| formula | symmetry | case | functional | remark | result | experimental value |
|---|---|---|---|---|---|---|
| Mo4NiGaS8 (molybdenum nickel gallium sulfide) | F-43m | - | r2SCAN | - | density of states within about 0.4 eV of the Fermi level 0.455 states/eV per atom; shear modulus (Hill average) 42.58 GPa; Young's modulus (Hill average) 115.4 GPa; elastic constant C11 177.1 GPa; elastic constant C12 110.1 GPa; elastic constant C44 49.97 GPa | - |
| C4H7BrINSe2 | Cc | keeping the C4H7BrINS2 lattice | HSE06 | doubtful | hole mass (harmonic mean over directions) 5.954 m_e | - |
| Ba-Ag-Cu compound BaAgCu2 | R-3m | - | LDA+SOC | - | volume 21.6 Å³ per atom | - |
| Mg3Nb2S8 (magnesium niobium sulfide) | C2/m | - | PBEsol | - | hole mass (harmonic mean over directions) 1.048 m_e | - |
| Mg-Zr-Mn compound Mg2Zr2Mn | I4/mmm | uniaxial [110] strain of -2% | PBEsol | - | volume 19.9 Å³ per atom | - |
| hcp Ru | - | uniaxial [11-20] strain of -0.75% | LAK | - | density of states within about 0.2 eV of the Fermi level 0.828 states/eV per atom; mean Fermi velocity 6.411 10⁵ m/s; energy relative to the unstrained cell 1.137 meV/atom; uniaxial stress, positive in tension -3.569 GPa | - |
| CaPdP | P63/mmc | +1% biaxial strain in the (10-10) plane | LDA | - | theoretical band gap 0.00 eV | - |
| HfSnPt2S8 (hafnium tin platinum sulfide) | P2/m | - | r2SCAN+rVV10 | doubtful: the gap is so narrow that the bands may be crossed or inverted | theoretical smallest direct gap 0.965 eV | - |
| Se3S | P1 | - | LDA | - | theoretical band gap 1.26 eV | - |
| LiYCr2O6 | Pmn21 | - | PBE+U | - | volume 10.4 Å³ per atom | - |
| NaCaSb (sodium calcium antimonide) | F-43m | - | MS2 | - | onset of strong absorption (10 per μm) 2.308 eV; reflectance at 589 nm 29.38 %; refractive index at 589 nm 3.364; extinction coefficient at 589 nm 0.091; refractive index at 193 nm 0.999; extinction coefficient at 193 nm 1.339 | - |
| MgP2O6 | P-31m | - | HSE06 | - | density 3.915 g/cm³; mean distance to the nearest neighbour 1.736 Å; lattice constant a 4.452 Å; lattice constant c 4.503 Å; mean distance from the P site to its 6 nearest neighbours 1.689 Å | MgP2O6 (amorphous): density 2.43 g/cm³ (melt-quenched glass) |
| MoSi2-type PdTi2 | I4/mmm | under +1.5% shear between [100] and [001] | LDA (VWN) | - | density of states within about 0.2 eV of the Fermi level 0.658 states/eV per atom; mean Fermi velocity 4.047 10⁵ m/s | - |
| Ag-In-Sn compound AgInSn | F-43m | - | MS-PBEl | - | energy of formation -0.05 eV per atom | - |
| CaIn2Te4 | I422 | -4.5% biaxial strain in the (001) plane | r2SCAN | - | hole mass (harmonic mean over directions) 0.423 m_e; energy relative to the unstrained cell 26.95 meV/atom; mean in-plane stress, positive in tension -3.018 GPa | - |
| Sb2TeO6 | Aea2 | - | HSE06 | - | onset of strong absorption (10 per μm) 3.670 eV; reflectance at 589 nm 16.86 %; refractive index at 589 nm 2.393; extinction coefficient at 589 nm 0.039; refractive index at 193 nm 2.426; extinction coefficient at 193 nm 1.079 | - |